Crystal; System; Functional; Remark; Energy of the transition state with respect to the separated reactants [eV]; Activation energy from the adsorbed state [eV]
amorphous SiO2 film surface with an areal OH density of 4.1/nm²; "reaction O-[C3H9Si]* + Si2Cl6 → O-Si(SiCl3)Cl2* + [C3H9Si]Cl at a full inhibitor layer of (dimethylamino)trimethylsilane (bound by SiMe3(NMe2) + H* → SiC3H9* + C2H7N; 2.8 per nm²), less one molecule per cell,, supercell area of 1.45 nm²"; HSE06-D3(BJ)//r²SCAN+rVV10; "not checked against measurements; a higher saddle may lie on the way; one patch of a glass that a learned potential made; the slab has a lower form"; 1.91; 2.60